DFT results

- Ge-doped InGaZnO4 (R3m, 11.1% of Zn sites substituted, 1.4×10²¹ cm⁻³), crystal with Ga and Zn in separate layers, periodic array of neutral dopants, at the undoped r2SCAN lattice, no spin-orbit coupling: LAK on r2SCAN geometries (remark: not checked against measurements) root-mean-square matrix element for electron scattering by dopants, multiplied by the cell volume, at wavevector transfer 0.73 Å⁻¹ and 1.51 eV from the band edge 64 eV Å³
- cubic BAs (F-43m), Zn on B's site, charge -1, atom: B with 4 As at 2.05 to 2.08 Å, 3.4 Å from the defect: PBEsol ΔSCF on r2SCAN geometries (remark: such values missed their lab check, which had only other elements) B 1s core-electron binding energy shift (ΔCEBE) relative to the pristine lattice -0.42 eV
- beta-gallium sesquioxide, Mg_Ga, on the Ga site with 6 O neighbours at a mean 2.00 Å, net spin 2 μB at charge +1 and 1 μB at charge 0, in a metastable form at charge 0: HSE06 hybrid DFT (remark: such energies were too low in their lab check) vertical transition energy for radiative electron capture, initial charge state +1 2.66 eV
- the gas-phase reaction Hf(N(CH3)2)4 + SiH3NHSiH3 → Hf(N(SiH3)2)(N(CH3)2)3 + HN(CH3)2, second reactant: a molecular model of an imide bridge; surface modeled: silicon nitride: ωB97X-D3(BJ) molar reaction entropy ΔrS at T = 298 K and p = 1 bar -18.1 J/(mol K), vibrational zero-point term in ΔrH 7.8 kJ/mol
- Ru(CH3C(O)CHC(CH2)O)(acac) adsorbed on Ru(10-11), acac: acetylacetonate: r2SCAN+rVV10//rev-vdW-DF2 (remark: the same calculation in rev-vdW-DF2 missed its lab check) ΔEf [Ru(s), CH4(g), H2O(g), H2(g) reference] 8.24 eV
- freestanding (010)-oriented monoclinic ZrO2 (P21/c) thin film with a thickness of 6 cation layers, with 2 × (O added as a peroxide) on each face per 27 Å² cell: one-shot HSE06 on r2SCAN+rVV10 orbitals and geometries (remark: not checked against measurements; the k-mesh can miss a band edge) ionization energy averaged over both surfaces 8.57 eV, electron affinity averaged over both surfaces 3.72 eV, calculated band-gap energy (counting any surface states) 4.8 eV
- an isolated pair of neutral As and Ru atoms, lowest electronic state found, relative to the separate atoms: scalar-relativistic r2SCAN (remark: not checked against measurements) potential energy of interaction with the atoms 1.3 Å apart 37.88 eV, potential energy of interaction with the atoms 1.4 Å apart 22.27 eV, potential energy of interaction with the atoms 1.5 Å apart 12.36 eV, potential energy of interaction with the atoms 1.6 Å apart 6.094 eV, potential energy of interaction with the atoms 1.8 Å apart -0.260 eV, potential energy of interaction with the atoms 2 Å apart -2.379 eV
- interstitial O in amorphous In-Ga-Zn oxide (In:Ga:Zn = 5:1:3), at a site where it rests at charge 0 as a peroxide ion, with O bonded to In at 2.17 Å, In at 2.21 Å, and O bonded to Zn at 2.00 Å, Zn at 2.07 Å, Zn at 2.19 Å, Fermi level at the conduction band minimum, against ½O2: DD-PBE0 (remark: a learned potential made the glass; not checked against measurements, and a related check on crystals missed; a single hole may be bound too weakly; one site in one model) energy required to form the defect in charge state -1 -0.32 eV